{"compound": "trigonal Cs₂MgCrH₆", "space_group": "No. 164", "method": "LDA+SOC", "maximum site-projected spin moment [μB]": 1.942, "largest orbital moment magnitude on any atom [μB]": 0.030}